First-principles data

* Sn at the Σ5 (001) twist grain boundary in fcc Ir, one solute atom per 0.74 nm²: r²SCAN (remark: this method missed its lab check) lowest segregation energy, referenced to a substitutional site in bulk Ir (negative values favour segregation) -0.86 eV